Calculated properties

Si on Ti's site in amorphous Ti35Al15N50, mean over sites by PBEsol on r2SCAN geometries (remark: not checked against measurements; a learned potential made the glass; some hops don't start from their lowest state; only 2 sites gave a value; sites were chosen for an easy hop of the host's atom) => binding energy to a neighboring Ti vacancy (positive = attractive) 0.10 eV, difference in vacancy-mediated diffusion activation energy from Ti self-diffusion, taken as barrier difference less vacancy binding energy 0.02 eV
fluorinated anatase TiO2(101) with 5.2 terminal and 5.2 bridging F per nm², etch step *TiF + *O + HF(g) + H2O(g) → *TiF-F + *O-H + H2O(g), where F is shared with Ti (HF splitting its H-F bond over TiF and O, with H2O as the proton's relay), at a site with one Ti that starts bonded to O at 1.86, O at 1.93, O at 1.93, O at 1.96, O at 2.00 and F at 1.98 Å, 1.16 nm² cell by rev-vdW-DF2//r2SCAN+rVV10 (remark: not checked against measurements) => total adsorption energy of the two co-adsorbed reactants (negative for exothermic adsorption) -0.64 eV, ΔE_rxn with reactants and products at infinite separation 0.60 eV
a-SiO2-coated a-InGaZnO4, added O atom (bonded to 2 Zn at 1.93 to 2.05 Å and 2 In at 2.13 to 2.23 Å; 6.2 Å into the amorphous InGaZnO4 from the interface) at interstitial O (charge 0; 6.2 Å into the amorphous InGaZnO4 from the interface) in a stack by DFT-HSE06 (remark: one small model of the interface; includes a wider rearrangement of the stack; atoms move off their sites) => ground-state intrinsic atomic orbital (IAO) charge on the oxygen atom -1.12 e
Al vacancy near the pseudomorphic Al0.25Ga0.75N/GaN(0001) interface, 4.2 Å into the Al0.25Ga0.75N from interface 1, the Ga face, (0001), of GaN against Al0.25Ga0.75N, at a site bonded to 4 N by TASK (remark: one site in one model; one charge is only metastable; the defect moves or rebonds away from this site; a broken-symmetry spin state; the same calculation in HSE06 missed its lab check) => (+2/+1) charge transition level above the VBM of GaN -0.23 eV